compound & system & method & remark & work function of the uncoated surface [eV] \\
\hline
bare (111)-oriented aluminum surface & ordered monolayer of the phosphonic acid C12H24F3O3P (R-PO(OH)2 → RPO3H* + ½ H2, R = 12,12,12-trifluorododecyl), 4.15 molecules per nm², 2 per cell & r2SCAN+rVV10 on rev-vdW-DF2 geometries & not checked against measurements & 4.15 \\
bare RuO2(110) & ordered monolayer of the sulfonic acid C12H26O3S (R-SO3H → RSO3* + H*, R = dodecyl, H* on a surface anion), 2.55 molecules per nm², 1 per cell & r2SCAN+rVV10 on rev-vdW-DF2 geometries & not checked against measurements; r2SCAN+rVV10's magnetism here may be an artefact & 5.60 \\
clean RuAl(110) surface & ordered monolayer of the phosphonic acid C7H9O3P (R-PO(OH)2 → RPO3H* + ½ H2, R = benzyl), 3.99 molecules per nm², 2 per cell & optB88-vdW on rev-vdW-DF2 geometries & not checked against measurements; r2SCAN+rVV10's magnetism here may be an artefact; noisy by about 0.05 eV & 4.92 \\